First-principles data

| formula | space group | case | theory | remark | result |
|---|---|---|---|---|---|
| product complex of the gas-phase protolysis Nb((CH3)3CN)(N(CH3)2)3 + CH3OH → Nb((CH3)3CN)(N(CH3)2)2(CH3O) + HN(CH3)2 | - | 2S+1 = 1 | PW6B95-D3(BJ)//ωB97X-D3(BJ) | not checked against measurements | enthalpy change from the free reactants at 298 K -101.2 kJ/mol |
| monoclinic ZrO2 | P21/c | Al on Zr's site next to Ta on Zr's site, in its lowest form at each charge | hybrid DFT (HSE06) | not checked against measurements | relaxation volume of the defect with charge -1, electron chemical potential at the VBM -7.4 Å³; relaxation volume (charge state -1, electron reservoir at the CBM) -6.8 Å³ |
| CH2OH(ads) on Ru(10-15) at a preadsorbed TMM coverage of 2.2 nm⁻² | - | 1.35 nm² cell, tmm: trimethylenemethane | RPBE//rev-vdW-DF2 | the same calculation in rev-vdW-DF2 missed its lab check on clean surfaces; the layer rearranges into a lower form than its reference; the search may have missed a lower arrangement of the layer | ΔE_f (vs. CH4(g), H2O(g), H2(g)) 1.58 eV; change in adsorption energy relative to the clean surface (positive = weaker binding) 0.43 eV |
| hydrolysis of the Zr-O bond of Zr(OSiH3)2(OH)-OSiH3 under acidic conditions with H3O⁺ in aqueous solution (cluster model of a silicate of Zr) | - | microsolvated by 3 additional H2O, c(etchant) = 1 mol/L, bond hydrolysis | LC-ωPBE-D3(BJ)/SMD//B3LYP-D4 | this method missed its lab check; the change with temperature is unreliable; the metal has fewer neighbors than in many solids, so may react far more easily than its film; the metal may hold too few waters; ωB97M-V's barriers on metals are below measured ones; forms with a further bridge, which can be much lower, were left out | log10 of the Eyring rate constant per bond (s⁻¹) at 80 °C and 1 M etchant 6.1; log10 of the Eyring rate constant per bond (s⁻¹) at 160 °C and 1 M etchant 7.5 |
| amorphous In-Ga oxide (In:Ga = 1:5) | - | O atom (bonded to 3 Ga at 1.86 to 1.89 Å), defect-free, quenched sample 7 | r2SCAN with semicore states | such values missed their lab check; a learned potential made the glass | ¹⁷O quadrupole coupling constant (C_Q) 4.46 MHz |
| In-Ga-Zn oxide (amorphous, 1:1:4 metal atomic ratio) | - | Zn atom (with a share of the trapped electrons; neighbours O at 1.94, 1.96 and 2.13 Å; nearest metal Zn at 2.53 Å; 1.61 Å from the defect) at an O vacancy (charge 0; the missing O was bonded to 1 In and 2 Zn; nearest metals Zn at 1.6 Å, Zn at 1.7 Å, In at 1.8 Å, Zn at 2.8 Å and In at 3.0 Å) | DFT (r2SCAN) | a learned potential made the glass | s-electron gain inside the atomic sphere vs. the same atom with no defect 0.05 |
| uncovered (-111) face of HfO2 in the monoclinic phase | - | recoil ejection of Hf from the surface, 50° off-normal (outward) kick at a random open azimuth on the Hf atom 0.91 Å under the highest atom, 6-fold Hf-O bonded to the surface, 1.31 nm² surface cell at 0 K | DFT (r2SCAN) | not checked against measurements | unrelaxed removal energy of neutral Hf (all atoms fixed) 24.62 eV |
| non-crystalline In-Zn oxide of metal composition In:Zn = 2:1 | - | O atom (neighbours Zn at 2.03 Å (which has 4 O), Zn at 2.08 Å (4 O), In at 2.09 Å (5 O), In at 2.17 Å (5 O); 3.36 Å from the defect) at an O vacancy (charge +2; the missing O was bonded to 3 In; nearest metals In at 2.0 Å, In at 2.3 Å, Zn at 3.3 Å, In at 3.3 Å and In at 3.6 Å) | r2SCAN with a full core hole | such values missed their lab check; a learned potential made the glass; the structure isn't a minimum in HSE06; includes a lasting rearrangement of the glass | O K-edge NEXAFS onset shift referenced to the same atom without the defect -0.24 eV; O K-edge XANES centroid shift (same atom, with defect minus without) 0.42 eV |
| ZrSi2 | Cmcm | free-standing 2.48 nm thick (010) film, 16 atomic layers, both faces Si-terminated and cut 2.14 Å above the next Zr layer | RPBE on rescaled r2SCAN geometries | not checked against measurements | per-atom excess energy E_exc vs. bulk (0 K, extra atoms vs. diamond Si) 0.149 eV/atom; excess energy normalized by nominal surface area (T = 0 K, extra atoms referred to diamond-phase Si) 1.75 J m⁻² |
| (Zn, Ti) co-doped layered hexagonal GaN with 16.7% Zn and 16.7% Ti on the cation sites, layers held flat | - | pinned to the wurtzite polymorph's (0001) surface mesh, biaxial in-plane strain of -2%, cation disorder from a single Ga32Zn8Ti8N48 SQS | HSE06 on r2SCAN+rVV10 geometries | not checked against measurements | top of the valence band relative to that in the wurtzite film after aligning at the anion sites 0.02 eV; lowest unoccupied eigenvalue with the wurtzite film's set to zero (anion alignment) 0.10 eV |
| amorphous Ga2O3 | - | O atom (bonded to 3 Ga; 2.64 Å from the defect) at an O vacancy (charge +2; the missing O was bonded to 3 Ga; nearest metals Ga at 1.6 Å, Ga at 2.5 Å, Ga at 2.7 Å, Ga at 3.2 Å and Ga at 3.3 Å) | DFT (r2SCAN) | not checked against measurements; a learned potential made the glass; without the cell's charged background, about 0.2 eV higher per unit of positive charge; with the core hole its sign may differ | initial-state O 1s core-level shift (CLS) from the mean O binding energy in the defect-free film 0.51 eV; change in the atom's initial-state O 1s binding energy on introducing the defect 0.79 eV |
| Br_S-doped wurtzite CdS (P63mc, 2.78% of S sites, 5.5×10²⁰ cm⁻³) | - | neutral dopant repeated periodically, cell clamped at the dopant-free r2SCAN+rVV10 lattice, SO coupling ignored | TASK on r2SCAN geometries | not checked against measurements | E_F − E_CBM 0.818 eV |
| bare Pt(111) surface | - | N atom (bonded to 2 H and C) of intact adsorbed aniline, adsorption density 0.94 nm⁻² | r2SCAN ΔSCF on r2SCAN+rVV10 geometries | not checked against measurements | core-level N 1s binding-energy shift (relative to N bonded to 2 H and C in gaseous aniline, after adding the adsorbate-free surface's work function) -0.16 eV; initial-state part of the N 1s shift (relative to N bonded to 2 H and C in gaseous aniline, after adding the adsorbate-free surface's work function) 2.52 eV; final-state (screening) part of the N 1s shift (relative to N bonded to 2 H and C in gaseous aniline, after adding the adsorbate-free surface's work function) -2.68 eV |
| In-Ga-Zn oxide (amorphous, 5:1:3 metal atomic ratio) | - | Zn atom (bonded to 4 O at 1.98 to 2.05 Å), quenched sample no. 5, free of defects | r2SCAN with semicore states | such values missed their lab check; a learned potential made the glass; the sign means little, as η is near 1 | nuclear quadrupole coupling constant C_Q of ⁶⁷Zn 16.8 MHz |
| β-Si3N4(0001) termination carrying 6.0 NH2 + 6.0 NH per nm² | - | C atom (in C9H24N3Zr; bonded to 2 H, N and C; one of 3 alike) of the adsorbed product of the step N-H* + Zr(NEtMe)4 → N-Zr(NEtMe)3* + HNEtMe, adsorption density 0.67 nm⁻² | HSE06 ΔSCF on r2SCAN+rVV10 geometries | its lab check passed, but had no case like this; the product may have lower forms | C 1s BE (vs. E_vac of the adsorbate-free surface, one-point calibration to experiment) 289.45 eV |
| In-Ga-Zn oxide (amorphous, 1:2:1 metal atomic ratio) | - | O atom (of a hydroxyl; neighbours Ga at 1.93 Å (which has 5 O), Ga at 1.93 Å (4 O); H at 0.970 Å; 0.97 Å from the defect) at interstitial H (charge +1; as a hydroxyl; nearest metals Ga at 2.5 Å, Ga at 2.5 Å, Zn at 2.9 Å, In at 3.0 Å and In at 4.0 Å) | LAK on r2SCAN geometries | such values missed their lab check; a learned potential made the glass; includes a lasting rearrangement of the glass | ¹⁷O quadrupole coupling constant (C_Q) 7.28 MHz; η_Q 0.88 |